First-principles data

Crystal & Symmetry & Functional & Result \\
\hline
tetragonal CaNi$_4$Si$_2$ & I4/mcm, no. 140 & r²SCAN & DOS at the Fermi level 0.44 per eV per atom \\
1T-Li$_2$MnO$_2$ & - & r2SCAN+U & pressure derivative of the band gap 34.6 meV/GPa; calculated volumetric deformation potential of the energy gap -3.99 eV; calculated volume deformation potential of the minimum direct band gap -3.80 eV; normalized volume derivative of the magnetic moment, (V/M)(dM/dV) 0.07; hydrostatic bulk modulus 115 GPa \\
trigonal Ca$_3$Mg$_2$Cu$_2$As$_4$ & P$\bar{3}$m1, no. 164 & r²SCAN & effective mass of conduction electrons within the a–b plane 0.36 m_0; electron effective mass along the c axis 2.6 m_0 \\
monoclinic K$_4$Ti$_4$OBr$_{12}$ & C2/m, no. 12 & r2SCAN+U+rVV10 & electron band mass 30.00 m_0 \\